Calculated properties

Calculations on the reaction O-AlMe2* + O3 → O-AlMe(OOOMe)* (oxidant's insertion; following O-H* + AlMe3 → O-AlMe2* + CH4; the grafted Al is bonded to one O and one OH of the surface) on hydroxylated α-Al₂O₃ substrate, (0001) face, bridging OH site density 15.3 nm⁻² (cell cross-section 1.37 nm² parallel to the surface) with rev-vdW-DF2//r2SCAN+rVV10 (remark: not checked against measurements; a barrierless path may exist; a lower path may exist; a spin crossing wasn't calculated; its electronic state is in doubt; one determinant describes ozone poorly; the surface has already gained unpaired spins) yield a forward activation energy, maximum minimum-to-transition-state rise of 0.19 eV.
Calculations on the Zn interstitial in triclinic Ge₄SSe₃ (P1̄) (atomically ordered alloy) with HSE06 (remark: a further charge may be stable; a lower state may be missing; this method missed its lab check) yield a highest stable charge q of 2 e and a q_min (lowest stable charge state) of 0.00 e.
With G0W0@ωB97X-D3(BJ)//ωB97X-D3(BJ), we obtain for gaseous Sn(Me-amd)2 (name: bis(N,N'-dimethylacetamidinato)tin) (remark: not checked against measurements) a binding energy of occupied level 14, counted from the highest, with levels of like energy grouped of 16.1 eV, a binding energy of occupied level 15, counted from the highest, with levels of like energy grouped of 16.2 eV, a binding energy of occupied level 16, counted from the highest, with levels of like energy grouped of 16.9 eV, a binding energy of occupied level 17, counted from the highest, with levels of like energy grouped of 17.3 eV, a binding energy of occupied level 18, counted from the highest, with levels of like energy grouped of 20.9 eV and a binding energy of occupied level 19, counted from the highest, with levels of like energy grouped of 22.7 eV.
Calculations on tetragonal-phase (P4mm) KNbO₃(001) with LaO-terminated LaNiO₃(001) top and bottom contacts shorted together (17 cation planes thick, ending in NbO2, cubic perovskite LaNiO3 strained to fit the film, started as one domain, polarity named as it started) with spin-polarized r2SCAN+rVV10 on geometries relaxed without spin (remark: the same calculation in HSE06 missed its lab check; the film split into two opposed domains, so its polarization and field are only means; sensitive to the k-mesh; carriers spilled into the film in r2SCAN+rVV10, so barriers and fields reflect a pinned band edge, not the interface; rough, as the potential in the film isn't linear) yield a Schottky barrier for electrons ΦBn (P away from the contact) of -0.34 eV, an electron Schottky barrier height with polarization pointing toward the interface of -0.36 eV, an EF − EV at the interface that the polarisation points away from of 2.31 eV and a hole Schottky barrier height with polarization pointing toward the interface of 2.32 eV.